{"compound": "IrTaSi", "space_group": "F-43m", "system": "at T = 300 K", "method": "r2SCAN", "phonon frequency at 50% of cumulative κ_lat (grain size 100 nm) [cm^-1]": 97, "phonon frequency at 90% of cumulative κ_lat (grain size 100 nm) [cm^-1]": 168}